Calculated properties

Within PW91, LiNa2CuSe2 (P-6m2, #187) (-0.5% biaxial strain in the (0001) plane) is found to have an E_strained − E_unstrained of 0.356 meV atom⁻¹ and an average in-plane normal stress (+ tensile, − compressive) of -0.562 GPa.
Within SevenNet-l3i5 (machine-learned potential), W7CrN8 (P3m1, #156) is found to have a wavenumber of the lowest-lying optical phonon at the Brillouin zone centre (negative if imaginary) of 55.23 1/cm.